First-principles data

Sc2GeS4 [Pnma] by r2SCAN + SOC -> intrinsic Seebeck coefficient along the a axis at 600 K -705 uV/K, intrinsic S_bb(600 K) 200 uV/K, intrinsic S_bb(900 K) 30 uV/K
BaF8V2 [C2/m] by r2SCAN + SOC -> orbital moment μ_L of V for spins parallel to [0.47 0 1] -0.035 μ_B